DFT results

| formula | case | functional | remark | result |
|---|---|---|---|---|
| H-terminated Si(110) (one H per surface Si atom) | etch step (*Si)(*SiH)2Si• + C2F6(g) → (*Si)(*SiH)2SiF + CF3(CF2)(g) (the dangling bond taking F from C2F6), simulation box with 1.25 nm² in-plane area | r²SCAN+rVV10 | its k-points omit Γ, so the gap may be too wide | vacuum-aligned lowest unoccupied level of the product slab, free of gaseous products -3.37 eV |
| Ge(111), with one H on each top Ge atom | etch step (*Ge)GeCl3 + HF(g) + H2O(g) → *GeH + GeCl3F(g) + H2O(g) (HF breaking the last Ge-Ge back bond, with H2O as the proton's relay), 1.25 nm² cell | r²SCAN+rVV10 | its k-points omit Γ, so the gap may be too wide | vacuum-aligned lowest unoccupied level of the product slab, free of gaseous products -3.20 eV |
| α-cristobalite SiO2(101) with 4.9 single silanols per nm² | reaction O-SiHCl2* + H2O2 → O-SiHCl(OOH)* + HCl (co-reactant's ligand exchange; following O-H* + SiHCl3 → O-SiHCl2* + HCl; the grafted Si is bonded to one O of the surface), 1.63 nm² cell | HSE06-D3(BJ)//r²SCAN+rVV10 | - | vacuum-aligned lowest empty level of the slab after reaction and purge of any gaseous product -1.36 eV |
| 4H-SiC(0001) with 1 ML H (one per top Si) | reaction Si-H* + WF6 → Si-WF5* + HF (ligand exchange on a hydrogen-ended surface), simulation box cross-sectional area: 0.98 nm2 | HSE06-D3(BJ)//r²SCAN+rVV10 | on the hexagonally stacked one of this polytype's two terraces | vacuum-aligned lowest empty level of the slab after reaction and purge of any gaseous product -4.62 eV |
| hydroxylated monoclinic ZrO2(-111), with 4.5 bridging OH per nm² | reaction O-H* + AlEt3 → O-AlEt2* + C2H6 (first ligand exchange), simulation box cross-sectional area: 1.33 nm2 | HSE06-D3(BJ)//r²SCAN+rVV10 | - | vacuum-aligned lowest empty level of the slab after reaction and purge of any gaseous product -1.98 eV |
| hydroxylated monoclinic HfO2(001), with 7.6 bridging OH per nm² | reaction O-Zr(NMe2)3* + H2O → O-Zr(NMe2)2(OH)* + HNMe2 (co-reactant's ligand exchange; following O-H* + Zr(NMe2)4 → O-Zr(NMe2)3* + HNMe2; the grafted Zr is bonded to two O and one OH of the surface), simulation box cross-sectional area: 1.06 nm2 | HSE06-D3(BJ)//r²SCAN+rVV10 | - | vacuum-aligned lowest empty level of the slab after reaction and purge of any gaseous product -1.17 eV |
| dimer-reconstructed diamond(100)-(2×1) capped with one H per dimer atom | etch step (*C)2(*CH)CH + NF2(g) → (*C)2(*CH)C• + NHF2(g) (NF2• taking H), simulation box with 1.01 nm² in-plane area | HSE06-D3(BJ)//r²SCAN+rVV10 | its k-points omit Γ, so the gap may be too wide | vacuum-aligned lowest unoccupied level of the product slab, free of gaseous products -1.46 eV |
| AlN(10-10), with one NH2 on each top Al and one H on each top N | reaction N-AlMeCl* + NH2 → N-AlMe(NH2)* + Cl (ligand's substitution by a radical; following N-H* + AlMe2Cl → N-AlMeCl* + CH4; the grafted Al is bonded to one N and one NH2 of the surface), 0.93 nm² cell | HSE06-D3(BJ)//r²SCAN+rVV10 | - | vacuum-aligned lowest empty level of the slab after reaction and purge of any gaseous product -1.09 eV |